We ran r2SCAN meta-GGA on an O atom (bonded to 1 Ga and 3 Zn at 1.90 to 2.07 Å) in low-density a-InGaZnO<sub>4</sub> (ρ = 4.75 g/cm³) (defect-free quenched configuration #6) (remark: such values missed their lab check; a learned potential made the glass) and found that its ¹⁷O C_Q is -3.22 MHz and its asymmetry η<sub>Q</sub> of the quadrupole coupling tensor is 0.88.